First-principles data

- WMo3Se8 [Pmm2, No. 25], neutral Se vacancy (VSe) (site 3 of 4), pure-element reservoirs, 24-atom supercell: DFT-LDA (remark: doubtful: it includes the strain energy of another functional's geometry) formation energy 3.23 eV
- chalcopyrite CdGeAs2 [I-42d, No. 122], neutral Cd vacancy (VCd), pure-element reservoirs, 32-atom supercell: PET-OMat-S+D3(BJ) (machine-learned potential) formation energy 1.33 eV
- MgCdSn2O6 [Cm, No. 8], neutral Sn vacancy (VSn) (site 2 of 2), pure-element reservoirs, 30-atom supercell: GGA-PBE formation energy 10.38 eV
- CaZn2P2 [P-3m1, No. 164], neutral Zn vacancy (VZn), pure-element reservoirs, 30-atom supercell: GGA-PBEsol formation energy 2.29 eV
- ZrTiSi4 [P2/c, No. 13], neutral Zr antisite on the Ti site (ZrTi), pure-element reservoirs, 36-atom supercell: GGA-PBEsol formation energy 0.00 eV
- rutile MgF2, neutral F vacancy (VF), (001) biaxial strain ε = +1.5%, 24-atom cell, F-rich limit: SevenNet-0 (machine-learned potential) formation energy 5.16 eV
- Ga2Al2SiO8 [C2/m, No. 12], neutral interstitial Li (Li_i), pure-element reservoirs, 39-atom supercell: MACE-MPA-0 (machine-learned potential) formation energy -1.34 eV
- ScAl2N3 [P6_3mc, No. 186], neutral N vacancy (VN) (next to 4 Al), pure-element reservoirs, 48-atom supercell: GGA-PBEsol formation energy 5.34 eV
- Li [R-3m, No. 166], neutral interstitial Li (Li_i), (111) biaxial strain ε = +2%, 36-atom cell, relative to the pure elements: GGA-PBEsol formation energy 0.68 eV
- Ag3Cu3Sn2 [Pmm2, No. 25], neutral Sn vacancy (VSn) (site 1 of 2), -0.75% biaxial strain in the (100) plane of the ordered structure, 32-atom supercell, referenced to the pure elements: r2SCAN meta-GGA (remark: doubtful: it includes the strain energy of another functional's geometry) formation energy 0.48 eV
- SiGe5N8 [Pm, No. 6], neutral Ge vacancy (VGe) (site 2 of 5), pure-element reservoirs, 28-atom supercell: GGA-PBEsol formation energy 9.42 eV
- C15 HfZn2 [Fd-3m], neutral Hf vacancy, 24-atom cell, Zn-rich: GGA-PBE formation energy 0.88 eV
- CuPt [P4/mmm], neutral Cu vacancy (next to 12 Cu), 24-atom cell, Pt-rich: GGA-PBE formation energy 0.95 eV
- WMo3Se4Te4 [P3m1, No. 156], neutral W antisite on the Mo site (WMo) (site 3 of 3), pure-element reservoirs, 36-atom supercell: r2SCAN meta-GGA (remark: doubtful: it includes the strain energy of another functional's geometry) formation energy 0.54 eV
- Al [Fm-3m], neutral O interstitial, 27-atom cell, from the pure elements: SCAN (remark: doubtful: it includes the strain energy of another functional's geometry) formation energy -3.85 eV
- Ta6InPb [Pm-3, No. 200], neutral Pb vacancy (VPb), pure-element reservoirs, 32-atom supercell: AM05 (remark: doubtful: it includes the strain energy of another functional's geometry) formation energy 3.47 eV
- SrCaAu4O8 [I-4, No. 82], neutral O vacancy (VO) (site 2 of 2), pure-element reservoirs, 28-atom supercell: TPSS (remark: doubtful: it includes the strain energy of another functional's geometry) formation energy 1.81 eV
- Pb2SnSe3 [P-3m1, No. 164], neutral interstitial Li (Li_i), pure-element reservoirs, 24-atom supercell: GGA-PBEsol formation energy -0.22 eV
- Na2BrCl [P4/mmm, No. 123], neutral interstitial Li (Li_i), pure-element reservoirs, 32-atom supercell: GGA-PBEsol formation energy 1.40 eV
- In4AsN3 [P-43m], neutral As vacancy, 32-atom cell, from the pure elements: GGA-PBE formation energy 0.56 eV
- Ga2AlBi3 [P3m1], neutral Al vacancy, 24-atom cell, from the pure elements: GGA-PBE formation energy 1.15 eV
- W4Se5S3 [Cm, No. 8], neutral S antisite on the W site (SW) (site 4 of 4), pure-element reservoirs, 24-atom supercell: r2SCAN+D3(BJ) formation energy 5.35 eV
- InGa2Al3N6 [Cm, No. 8], neutral Ga vacancy (VGa) (site 2 of 2), pure-element reservoirs, 36-atom supercell: GGA-PBE formation energy 6.74 eV
- La2AgCuSb4 [P-4m2, No. 115], neutral Sb vacancy (VSb) (site 2 of 3), pure-element reservoirs, 32-atom supercell: SevenNet-0 (machine-learned potential) formation energy 0.93 eV
- MgCdZn2O4 [Pm, No. 6], neutral Cd antisite on the Mg site (CdMg), pure-element reservoirs, 32-atom supercell: AM05 (remark: doubtful: it includes the strain energy of another functional's geometry) formation energy 3.20 eV
- SnPtSSe3 [Pm, No. 6], neutral interstitial O (O_i), pure-element reservoirs, 24-atom supercell: rev-vdW-DF2 formation energy -0.87 eV
- AlBN2 [P-4m2, No. 115], neutral Al vacancy (VAl), pure-element reservoirs, 32-atom supercell: GGA-PBE formation energy 6.48 eV
- SnSi4Ge5 [Cm, No. 8], neutral Ge vacancy (VGe) (site 5 of 5), pure-element reservoirs, 30-atom supercell: DFT-LDA formation energy 2.10 eV
- Ga2PAs [P3m1, No. 156], neutral Ga antisite on the P site (GaP), pure-element reservoirs, 36-atom supercell: MACE-MPA-0 (machine-learned potential) formation energy 1.52 eV
- CdHgSeTe [Pmm2, No. 25], neutral Te antisite on the Hg site (TeHg), pure-element reservoirs, 32-atom supercell: DFT-LDA formation energy 1.92 eV
- SnPt3S2Se6 [P3m1, No. 156], neutral S vacancy (VS) (next to 3 Sn), pure-element reservoirs, 36-atom supercell: r2SCAN+D3(BJ)-ATM (remark: doubtful: it includes the strain energy of another functional's geometry) formation energy 1.76 eV
- In3AlN4 [R3m, No. 160], neutral N vacancy (VN) (site 3 of 4), pure-element reservoirs, 32-atom supercell: PET-OMat-S (machine-learned potential) formation energy 1.66 eV